Computed values

With PBEsol, we obtain for vanadium diantimonide (I4/mcm, #140) (-1% biaxial strain in the (110) plane) a calculated band gap of 0.00 eV.